## MgB4 in Pnma, Sr substituting for Mg, 1 in 8
HSE12s results
calculated maximum bandgap in the neighbourhood of the Fermi energy: 0.542 eV
calculated highest occupied to lowest unoccupied eigenvalue gap: 0.542 eV

## Co4Fe in P-3m1
PBEsol+DMFT results
highest long-lived on-site d-electron moment in the paramagnetic (PM) phase: 1.638 μB
instantaneous d-shell moment (maximum over sites): 2.335 μB